{"compound": "a-InGaZnO₄ with interstitial O", "system": "charge 0, as a peroxide ion, with O bonded to Zn at 2.05 Å, Ga at 2.07 Å, and O bonded to Ga at 1.95 Å, Zn at 2.10 Å, In at 2.28 Å", "method": "r²SCAN", "remark": "a learned potential made the glass", "r(O–O) [Å]": 1.529, "maximum harmonic wavenumber ν̃_max of the defect atoms, host held fixed [cm⁻¹]": 811, "mean Bader charge on those oxygen atoms [e]": -0.73}